Simulation summary

gaseous GaH2(OMe), name: dihydrido(methoxo)gallium by PBE0-D3(BJ)//ωB97X-D3(BJ) (remark: not checked against measurements) => vertical IP 10.09 eV, AIE 9.22 eV, EA_ad 0.30 eV, vertical detachment energy (VDE) of the anion 1.13 eV
α-Al2O3 [R-3c], vanadium (V, which isn't a vacancy) on Al's site by r²SCAN with HSE06 band edges (remark: such peaks were too low in GaN; this method missed its lab check on levels) => peak photon energy emitted if electron capture by the +1 charge state is radiative 3.91 eV